C occupying a lattice site of Si with additional H near the interface between a film of Si₃N₄ and its Si(001) substrate (3.8 Å into the Si from interface 1) was studied in HISS (remark: one site in one model; shallow levels aren't counted), where its most stable charge state over the full Si bandgap equals 1 e.
a restructured form of adsorbate-free C54-TiSi₂(001) after adsorbing 0.6 N per nm² (1.57 nm² cell) was studied in rev-vdW-DF2//r2SCAN+rVV10 (remark: a rebuilt layer, which a real surface needn't reach), where its work function equals 4.62 eV and its work function change upon surface modification equals 0.03 eV.
Within r2SCAN on HSE06 geometries, silicon-site copper in 3C-SiC (F-43m) (3C polytype, charge +1, spin 1, about C3v symmetry, nucleus: C with 3 Si at 1.89 Å and 1 Cu at 2.03 Å, 2.03 Å from the atom with the most spin) is found to have an atomic spin population (Voronoi partitioning) of 0.045 electrons.
An ordered monolayer of the amine C6H7N (R-NH2 → RNH2*, R = phenyl) on adsorbate-free α-Al₂O₃(1-102) (2.74 molecules per nm², 2 per cell) was studied in rev-vdW-DF2 (remark: this kind of calculation missed its lab check), where its monolayer thickness d between the uppermost atoms of the uncoated substrate and of the molecules, neglecting H equals 4.4 Å.
rutile TiO2 with 1 Sr for Ti and 1 O vacancy in 12 formula units (lowest arrangement found, stress-free, space group P1) was studied in DD-PBE0 on r2SCAN+rVV10 geometries (remark: not checked against measurements; the rutile cell is probably only metastable; the rutile cell is partly reconstructed; the rutile cell can't hold a distortion that may lower it), where its calculated band-gap energy equals 3.7 eV.
Within transition-state theory on rev-vdW-DF2//r2SCAN+rVV10, the reaction O-H* + O-GaMe2* → (O)2GaMe* + CH4 (later ligand exchange; following O-H* + GaMe3 → O-GaMe2* + CH4; the grafted Ga is bonded to one O and one OH of the surface) on Si(100)-2×1 surface with one OH and one H per dimer and all OH groups aligned on one side of the row (1.18 nm² cell) (remark: r2SCAN+rVV10 missed its lab check on barriers) is found to have a decadic logarithm of the unimolecular rate constant in s⁻¹ for barrier crossing at 100 °C of -0.3, a decadic logarithm of the unimolecular rate constant in s⁻¹ for barrier crossing at 200 °C of 2.4, a decadic logarithm of the unimolecular rate constant in s⁻¹ for barrier crossing at 300 °C of 4.2 and a decadic logarithm of the unimolecular rate constant in s⁻¹ for barrier crossing at 400 °C of 5.4.
the bimolecular oxidative-addition reaction between Mo(C₆H₆)(CO)₂(g) and CH₄(g) producing MoH(C₆H₆)(CH₃)(CO)₂(g) was studied in transition-state theory with Eckart tunneling on ωB97M-V//ωB97X-D3(BJ) (remark: this method missed its lab check on rates; part of the path wasn't followed, so the barrier may be higher; may be far slower at low pressure), where its log10(k∞/cm³ molecule⁻¹ s⁻¹) at 100 °C equals -18.4, its log10(k∞/cm³ molecule⁻¹ s⁻¹) at 200 °C equals -17.2, its log10(k∞/cm³ molecule⁻¹ s⁻¹) at 300 °C equals -16.3 and its log10(k∞/cm³ molecule⁻¹ s⁻¹) at 400 °C equals -15.7.
The metal atom (of those within 4 Å) whose 1s level changes most at an O vacancy (charge +2) in amorphous In-Ga oxide (In:Ga = 3:1) was studied in LAK on r2SCAN geometries (remark: such values missed their lab check, which had only other elements; a learned potential made the glass; some sites aren't minima in HSE06; some sites include a lasting rearrangement of the glass), where its mean magnitude of the ¹¹⁵In quadrupolar coupling constant C_Q over 27 sites where that atom is In equals 251 MHz, its smallest ¹¹⁵In NMR quadrupolar coupling magnitude C_Q among 27 sites where the atom in question is indium equals 91 MHz, its ¹¹⁵In nuclear quadrupole coupling constant C_Q (absolute value, maximum over 27 indium sites) equals 448 MHz, its 1σ spread in the magnitude of C_Q(¹¹⁵In) across 27 In sites equals 86 MHz, its mean magnitude of the ¹¹⁵In quadrupolar coupling constant C_Q over the 6 sites coordinated by 4 O equals 300 MHz and its mean magnitude of the ¹¹⁵In quadrupolar coupling constant C_Q over the 16 sites coordinated by 5 O equals 253 MHz.